Simulation summary

r2SCAN meta-GGA gives Al₂OsRe₂ (space group I4/mmm, #139) a formation energy from the elements of -0.36 eV per atom.
r2SCAN meta-GGA predicts that W₂NdCsO₈ (space group C2/c, #15) has a formation energy from the elements of -2.74 eV per atom.
r2SCAN meta-GGA predicts that Au6Sn5 (space group C2/c) has a formation energy from the elements of -0.06 eV per atom.
r2SCAN meta-GGA gives AlZrGe₂ (space group P4/mmm, #123) a formation energy from the elements of -0.25 eV per atom.
r2SCAN meta-GGA predicts that Sr3Pd2Cu4As6 (space group I-4m2) has a formation energy from the elements of -0.68 eV per atom.
r2SCAN meta-GGA gives Y₄Lu₂Li₂N₇ (space group R3̄m, #166) a formation energy from the elements of -1.63 eV per atom.
r2SCAN meta-GGA predicts that stannite HgCu₂GeS₄ (space group I4̄2m, #121) has a formation energy from the elements of -0.38 eV per atom.
When Mn2SiO4 (Pnma) is measured, the formation enthalpy is -1730.5 kJ/mol (298 K). r2SCAN+U gives Mn₂SiO₄ (space group Fd3̄m, #227) a formation energy from the elements of -2.46 eV per atom.
r2SCAN meta-GGA predicts that In₆AuSr (space group P4/mmm, #123) has a formation energy from the elements of -0.36 eV per atom.
r2SCAN+rVV10 gives BiYSe₂ (space group R3̄m, #166) a formation energy from the elements of -1.29 eV per atom.
r2SCAN meta-GGA gives ZrHf₅N₄ (space group C2/m, #12) a formation energy from the elements of -1.53 eV per atom.
HSE06 hybrid DFT predicts that Be₃SeS₂ (space group Cc, #9) has a formation energy from the elements of -1.10 eV per atom.